Calculated properties

Q: What does PBEsol give for TiSc₂O₃ in P3̄m1?
A: The calculated band gap is 0.00 eV.

Q: What does HSE06 give for Ga₂In₃As₅ in P4/mmm (using the In₃Ga₂Sb₅ cell parameters)?
A: The calculated band gap is 0.00 eV.

Task: estimate the TM result for AuPtO₂ in P2/m.
Answer: calculated band gap 0.00 eV

Q: What does B1WC give for YSO in Cm?
A: The calculated band gap is 3.59 eV.

Task: estimate the r2SCAN result for Ca4SnGeS6 in C2/m.
Answer: calculated band gap 1.65 eV

Q: What does WC give for CaCd₃O₄ in Cmmm (remark: doubtful: the gap is so narrow that the bands may be crossed or inverted)?
A: The calculated band gap is 0.14 eV.

Q: What does TASK give for α-GaAgO₂?
A: The calculated band gap is 1.68 eV.
In the lab, it shows a band gap of 2.38 eV (α, delafossite).

Task: estimate the GW (G0W0 from r2SCAN) result for CrVO4-type AlPO₄.
Answer: calculated band gap 8.61 eV
Measurements on AlPO4 (phase not stated) find an optical gap of 8.1 eV.

Task: estimate the GW (G0W0 from HSE06) result for KCs₂HS₂O₈ in C2/m.
Answer: calculated band gap 8.80 eV

Q: What does DSH give for Cu₂BiLaO₄ in P3̄m1 (using the LaYCu₂O₄ cell parameters)?
A: The calculated band gap is 2.90 eV.

Task: estimate the HSE06 result for Zn₂AgMgSe₄ in Fmm2.
Answer: calculated band gap 0.00 eV

Task: estimate the HSE06 result for Mg₂BeSSe₂ in Imm2.
Answer: calculated band gap 3.77 eV

Task: estimate the r2SCAN result for Zr₅VC₆ in C2/m.
Answer: calculated band gap 0.00 eV

Q: What does HSE06 give for niggliite (SnPt) (strained +3.6% in shear between [112̄0] and [11̄00])?
A: The calculated band gap is 0.00 eV.
Experimentally, unstrained SnPt (B8_1, P63/mmc) has a band gap of 0 eV (a metal, no gap).

Task: estimate the PBEsol+D3(BJ) result for Ga₈Se₅S₃ in P3m1 (+2% biaxial strain in (0001), no Poisson relaxation).
Answer: calculated band gap 0.68 eV

Q: What does SCAN+rVV10 give for L10 RhV (strained +1.12% in shear between [110] and [001])?
A: The calculated band gap is 0.00 eV.